Calculated properties

compound; symmetry; case; functional; remark; result
O atom on ethylbenzene-precovered Mo(321), 1.2 PhEt per nm²; -; 1.67 nm² cell, PhEt: ethylbenzene; RPBE//rev-vdW-DF2; the same calculation in rev-vdW-DF2 missed its lab check on clean surfaces; formation energy (against H2O(g) and H2(g)) -1.64 eV
amorphous In-Ga-Zn-O (In:Ga:Zn = 5:1:3); -; "O atom (bonded to 4 In and 1 Zn; 3.16 Å from the defect) at an O vacancy holding two H (charge +2; as one H on metal and a hydroxyl; the missing O was bonded to 2 In and 2 Zn; nearest metals In at 1.9 Å, Zn at 2.1 Å, Zn at 2.2 Å, In at 2.6 Å and Zn at 3.7 Å)"; r2SCAN; "not checked against measurements; a learned potential made the glass; without the cell's charged background, about 0.2 eV higher per unit of positive charge; with the core hole its sign may differ"; "initial-state O 1s binding-energy shift (relative to its element's mean in the defect-free film) 0.49 eV; initial-state O 1s binding-energy shift (relative to the same atom without the defect) 0.13 eV"
monoclinic zirconium oxide; P21/c, no. 14; complex formed by silicon at the zirconium position and silicon at the zirconium position, charge +1, spin 1/2, about C1 symmetry, nucleus: Si with 4 O at 1.64 to 1.66 Å, part of the defect, 2.89 Å from the atom with the most spin; PBEsol on HSE06 geometries; -; net spin on the atom (in its Voronoi cell) -0.002 electrons
Sb at the Σ3 (111)[1-10] symmetric tilt grain boundary in fcc Cu; -; one solute atom per 0.66 nm²; RPBE; only its sign in r2SCAN was checked against measurements; Rice-Wang change in the work of separation per solute atom (negative if embrittling) (solute at its most stable site on either fracture surface) -1.55 eV
perovskite (CaTiO3)_8 cell with Bi occupying 1 and Li occupying 1 of the Ca positions; -; lowest arrangement found, stress-free, space group Pm; r²SCAN+rVV10; not checked against measurements; "mean bond length of Ti 1.945 Å; shortest bond of Ti 1.841 Å; effective coordination number of Ti 5.7; largest displacement of Ti from its ideal site 0.18 Å; largest displacement of O from its ideal site 0.53 Å"
N vacancy near the interface of SiO2 on Si3N4 (model 2); -; 2.2 Å into the amorphous Si3N4 from interface 2, at a site bonded to 3 Si; HSE06; "one site in one model; a metastable level; not converged with the cell's size; this method missed its lab check; includes rebonding"; "vertical level above valence band of amorphous Si3N4 (charge +2 to +3) -0.75 eV; relaxation energy after the vertical transition (charge +2 to +3) 3.21 eV; mass-weighted displacement ΔQ between the charge states (+3/+2) 7.7 amu^½ Å"
Sb_Ge-doped rutile-type GeO2 (P42/mnm) at 4.17% Ge-site occupancy (1.5×10^21 cm^-3); -; periodic array of neutral dopants, at the undoped r2SCAN lattice; r2SCAN; not checked against measurements; "mean linear lattice strain if the cell were freed 0.688 %; lattice strain along c if the cell were freed 0.838 %; lattice strain perpendicular to c if the cell were freed 0.613 %; linear lattice strain per dopant density 4.61 Å³; calculated change in the band gap from the dopants' lattice strain alone -0.294 eV"
bixbyite yttrium(III) oxide; -; complex formed by nitrogen at the oxygen position and an yttrium vacancy defect, charge 0, C1 symmetry, local vibrational mode: the only one, mainly a stretch of O-N; r2SCAN; -; "share of the mode's kinetic energy (on the defect's N) 0.55; share of the mode's kinetic energy (on an O 1.26 Å from the defect's N) 0.45; angle of the motion from a ⟨110⟩ direction (for the defect's N) 4 degrees"
C; Fd-3m; Al on C's site next to Si on C's site, in its lowest form at each charge; DD-r²SCAN; the pair may not be bound; "relaxation volume (charge -1, Fermi level at the valence band top) 19.4 Å³; relaxation volume (charge -1, Fermi level at the conduction band bottom) 18.5 Å³; slope of the formation energy with tensile biaxial strain in the (001) plane (charge -1, Fermi level at the valence band top) -1015 meV/%; slope of the formation energy with tensile strain under uniaxial stress along [110] (charge -1, Fermi level at the valence band top, minimum over orientations) -533 meV/%; slope of the formation energy with tensile strain under uniaxial stress along [110] (charge -1, Fermi level at the valence band top, maximum over orientations) -471 meV/%"
gaseous Co(CO)2(NO)(SMe2); -; name: dicarbonyl(dimethyl sulfide)(nitrosyl)cobalt; G0W0@ωB97X-D3(BJ)//ωB97X-D3(BJ); "not checked against measurements; spin-contaminated"; "binding energy of occupied level 1 (counted from the highest, with levels of like energy grouped) 7.6 eV; binding energy of occupied level 2 (counted from the highest, with levels of like energy grouped) 7.7 eV; binding energy of occupied level 3 (counted from the highest, with levels of like energy grouped) 8.3 eV; binding energy of occupied level 4 (counted from the highest, with levels of like energy grouped) 8.3 eV; binding energy of occupied level 5 (counted from the highest, with levels of like energy grouped) 8.5 eV; binding energy of occupied level 6 (counted from the highest, with levels of like energy grouped) 8.6 eV"
beta-Ga2O3; C2/m; In on Ga's site next to In on Ga's site, charge 0, on the Ga site with 6 O at 1.94 to 2.07 Å, atom: In with 6 O at 2.07 to 2.21 Å, part of the defect; r²SCAN ΔSCF; such values missed their lab check, which had only other elements; "core-level In 3d binding-energy shift (relative to In on Ga's site at charge 0) 0.02 eV; initial-state part of the In 3d shift (relative to In on Ga's site at charge 0) 0.02 eV; final-state (screening) part of the In 3d shift (relative to In on Ga's site at charge 0) 0.00 eV"
transition state for diffusion of O into the Si/Ti-terminated C54-TiSi2(131) surface; -; axes a < b < c, the most weakly bound atom of an adsorbed layer of 5.4 O atoms/nm² (4 per cell), with the others left on the surface, between its most stable site up to 2.15 Å deep and that 2.15 to 4.3 Å deep; rev-vdW-DF2; -; "vibrational frequency of O in the fixed host (lower of two modes across the path) 517 cm⁻¹; vibrational frequency of O in the fixed host (higher of two modes across the path) 570 cm⁻¹"
reaction Al(EtCp)I2* → Al(EtCp)I* + I* on Al-terminated Ni2Al3(10-11); -; -; harmonic transition-state theory on optB88-vdW//rev-vdW-DF2; the same calculation in rev-vdW-DF2 missed its lab check on barriers; "log10 of the backward rate constant in s⁻¹ (300 °C, per site at unit coverages) 9.9; log10 of the reaction probability per collision from the gas (300 °C) 0.0"
amorphous In-Ga-Zn-O (In:Ga:Zn = 1:3:2); -; "O atom (bonded to 1 In and 3 Ga; 3.13 Å from the defect) at interstitial H (charge +1; as a hydroxyl; nearest metals Ga at 2.4 Å, Ga at 2.5 Å, Ga at 2.5 Å, Zn at 2.6 Å and In at 3.1 Å)"; r2SCAN; "not checked against measurements; a learned potential made the glass; without the cell's charged background, about 0.2 eV higher per unit of positive charge; with the core hole its sign may differ"; "initial-state O 1s binding-energy shift (relative to its element's mean in the defect-free film) 0.48 eV; initial-state O 1s binding-energy shift (relative to the same atom without the defect) 0.44 eV"
the gas-phase dissociative electron attachment e⁻ + ScCp2H → ScCp2⁻ + H; -; -; ωB97M-V//ωB97X-D3(BJ); "not checked against measurements; a ground state's spin is unsure"; thermochemical threshold energy at 0 K 3.01 eV
H interstitial (H_i) near the interface, o-HfO2(100) on a-Al2O3; -; 3.5 Å into the amorphous Al2O3 from interface 1, bonded to 1 O at charge +1, bonded to 2 Al at charge -1; HSE06; "one site in one model; a metastable level; its depth differs with its charge; this method missed its lab check"; "transition level above valence band of orthorhombic HfO2 (+1/0) 5.77 eV; transition level below conduction band of orthorhombic HfO2 (+1/0) 0.27 eV; transition level above valence band of amorphous Al2O3 (+1/0) 5.33 eV; transition level below conduction band of amorphous Al2O3 (+1/0) 0.11 eV"
Ga-N bond breaking by HCl(aq) in GaN modeled as a GaF2(H2O)-NHGa(OH)2(H2O) cluster; -; 3 further explicit waters, etchant at 1 mol/L, its parts already together, a path on which the metal first binds the new group; ωB97M-V/C-PCM//B3LYP-D4; "this method missed its lab check; includes the metal's uptake of water; the metal may hold too few waters; forms with a further bridge, which can be much lower, were left out"; "Gibbs energy of the reactant complex relative to the separated reactants (25 °C) -56.4 kJ/mol; Gibbs energy of the first transition state relative to the separated reactants (Ga-Cl forms, 25 °C) -25.7 kJ/mol; Gibbs energy of the intermediate relative to the separated reactants (with the bond whole and a new group other than water on the metal, 25 °C) -46.7 kJ/mol; Gibbs energy of the second transition state relative to the separated reactants (Ga-N breaks and H transfer, 25 °C) 1.1 kJ/mol; Gibbs energy of the product complex relative to the separated reactants (25 °C) -66.0 kJ/mol"
non-crystalline In-Zn oxide of metal composition In:Zn = 2:1; -; "O atom (neighbours In at 2.13 Å (which has 6 O), In at 2.13 Å (4 O), In at 2.17 Å (5 O), In at 2.39 Å (6 O); 2.36 Å from the defect) at an O vacancy (charge 0; the missing O was bonded to 3 In; nearest metals In at 1.6 Å, In at 2.0 Å, In at 2.1 Å, Zn at 3.6 Å and Zn at 3.6 Å)"; r²SCAN with half a core hole; "such values missed their lab check; a learned potential made the glass"; "shift of the onset of the O K-edge absorption (relative to the same atom without the defect) -1.14 eV; shift of the centroid of the O K-edge absorption (relative to the same atom without the defect) -0.48 eV"
(Al, H)-codoped Pbcn Hf0.5Zr0.5O2 with 3.12% of the cations replaced by Al and 1.56% of the anions by H; -; stress-free, one quasi-random Zr16Hf15AlO63H cell; r²SCAN+rVV10; not checked against measurements; energy relative to the polar Pca21 phase 83.8 meV per formula unit
zinc-blende GaP; F-43m; Pd on Ga's site; r²SCAN with HSE06 band edges; "less sure for a partly filled d or f shell; a charge may not be stable"; "transition level above valence band (-2/-3) 2.13 eV; transition level below conduction band (-2/-3) 0.13 eV"
Br + Ta(CH3)3Cl2 → HBr + Ta(CH2)(CH3)2Cl2 (abstraction, gas phase); -; -; ωB97X-D3(BJ); -; "C-H distance (reacting bond in the first reactant) 1.10 Å; C-H Mayer bond order (reacting bond in the first reactant) 0.93; Hirshfeld charge on the Ta in the first reactant 0.68 e; Hirshfeld charge on the C at the reaction site in the first reactant -0.27 e"
reaction Mo(C6H6)2(g) + 13/2 N2H4(g) → MoN(s) + 12 HCN(g) + 13 H2(g); -; -; RPBE//rev-vdW-DF2; this method missed its lab check, putting depositions too far uphill; "electronic reaction energy 9.86 eV; reaction free energy with each gas at 1 bar (200 °C) -5.68 eV; reaction free energy with each gas at 1 bar (300 °C) -8.16 eV; reaction free energy with each gas at 1 bar (400 °C) -10.69 eV"
interface model of orthorhombic Hf0.5Zr0.5O2(100) on a-SiO2; -; "O vacancy with 2 Al in place of Zr and Hf beside it (charge -2; 0.8 Å into the orthorhombic Hf0.5Zr0.5O2 from the interface; nearest its centre are Al at 1.9 Å, O at 1.9 Å and Al at 2.2 Å) in a stack"; PBEsol on HSE06 geometries; "atoms' shifts narrowly missed their lab check; one small model of the interface; the alloy is an ordered stand-in; includes a wider rearrangement of the stack; atoms move off their sites"; "initial-state O 1s binding-energy shift caused by the defect (one atom 1.9 Å from the defect's centre) -1.03 eV; initial-state O 1s binding-energy shift caused by the defect (one atom 2.2 Å from the defect's centre) 0.01 eV; initial-state O 1s binding-energy shift caused by the defect (one atom 2.3 Å from the defect's centre) -0.41 eV; initial-state O 1s binding-energy shift caused by the defect (one atom 2.5 Å from the defect's centre, the lower in value of 2 sorts there) -0.61 eV; initial-state O 1s binding-energy shift caused by the defect (one atom 2.5 Å from the defect's centre, the higher in value of 2 sorts there) 0.17 eV; initial-state O 1s binding-energy shift caused by the defect (one atom 2.6 Å from the defect's centre) -0.44 eV"
amorphous In-Ga-Zn-O (In:Ga:Zn = 1:4:1); -; Ga atom (bonded to 4 O at 1.82 to 1.86 Å) (the 3rd highest in coupling of 3 such), defect-free, quenched sample 5; LAK on r²SCAN geometries; "such values missed their lab check; a learned potential made the glass"; quadrupole coupling C_Q of ⁷¹Ga 11.1 MHz
a Si dangling bond (backed by three Si) near the interface of HfO2 on Si(001); -; 0.6 Å into the Si from interface 1, the upper (001) face of Si against HfO2, total charge 0, reaction: Si• + HF → Si-F + H; HISS; "one path at one site in one model; an end point may not be fully relaxed; not checked against measurements"; reaction energy from separated reactants to separated products 0.51 eV
zinc-blende GaAs; F-43m; Si on Ga's site next to a vacancy of Ga, charge 0, spin 1, about C1 symmetry, nucleus: As with 1 Si at 2.36 Å and 2 Ga at 2.46 to 2.48 Å, 3.9 Å from the atom with the most spin; PBEsol on HSE06 geometries; "the ground state is unsure; rough, as it's sensitive to the k-mesh; the isotropic part lacks core polarization; in a test radical the isotropic part was over 25% off the all-electron value"; "isotropic ⁷⁵As hyperfine coupling a 58.7 MHz; axial ⁷⁵As hyperfine coupling b (A∥ = a + 2b) 10.1 MHz"
Al(CH3)2 on Al/Co-terminated CoAl(110) in the presence of preadsorbed CH2CHCH2 (3.3 × 10¹⁴ cm⁻²); -; 0.91 nm² cell; rev-vdW-DF2; -; "shortest bond from adsorbate Al to surface Co 2.37 Å; shortest bond from adsorbate Al to surface Al 3.06 Å; Al-C bond length within the adsorbate 2.00 Å; longest C-H bond length within the adsorbate 1.11 Å"
Ir(111) with no preadsorbed species; -; band of the C-C stretch of CH3 bonded to C (2 modes per cell) at the reacting site after the step ZnEt* → Zn* + Et* (earlier: ZnEt2 dissociates at its bond to Et), 1.0 nm² cell; r²SCAN+rVV10; "noisy force constants; the product may have lower forms"; Cartesian force constant between the bond's two atoms (along the bond) 18.9 eV/Å²
gallium vacancy near the heterointerface of pseudomorphic Al0.5Ga0.5N grown on GaN(0001); -; 6.2 Å into the GaN from interface 1, the Ga face, (0001), of GaN against Al0.5Ga0.5N, at a site bonded to 4 N, Fermi level at the VBM of GaN, against α-Ga; HSE06; "one site in one model; a hybrid's energy for a metal is a doubtful reference; not checked against measurements"; "formation energy (charge 0) 7.84 eV; formation energy (charge -1) 9.22 eV; formation energy (charge -2) 11.04 eV; formation energy (charge -3) 13.27 eV"
non-crystalline Ga-Zn oxide of metal composition Ga:Zn = 2:1; -; 24 Zn atoms, defect-free, quenched sample 3; LAK on r²SCAN geometries; "such values missed their lab check; a learned potential made the glass"; "mean size of the quadrupole coupling C_Q of ⁶⁷Zn (over all) 23.7 MHz; mean size of the quadrupole coupling C_Q of ⁶⁷Zn (over the 16 bonded to 4 O) 24.3 MHz; mean size of the quadrupole coupling C_Q of ⁶⁷Zn (over the 5 bonded to 5 O) 19.7 MHz"
gaseous CuH(dmap); -; name: (1-dimethylamino-2-propoxo)hydridocopper; G0W0@ωB97X-D3(BJ)//ωB97X-D3(BJ); not checked against measurements; "binding energy of occupied level 25 (counted from the highest, with levels of like energy grouped) 14.8 eV; binding energy of occupied level 26 (counted from the highest, with levels of like energy grouped) 14.8 eV; binding energy of occupied level 27 (counted from the highest, with levels of like energy grouped) 14.8 eV; binding energy of occupied level 28 (counted from the highest, with levels of like energy grouped) 15.7 eV; binding energy of occupied level 29 (counted from the highest, with levels of like energy grouped) 15.7 eV; binding energy of occupied level 30 (counted from the highest, with levels of like energy grouped) 16.4 eV"
intermediate of the gas-phase ligand exchange Ru(acac)2(CO)2 + AlH3 → RuH(acac)(CO)2 + AlH2(acac); -; "singlet, with both the old and the new bonds; acac: acetylacetonate"; PBE0-D3(BJ)//ωB97X-D3(BJ); not checked against measurements; enthalpy at 298 K relative to the separated reactants -168.3 kJ/mol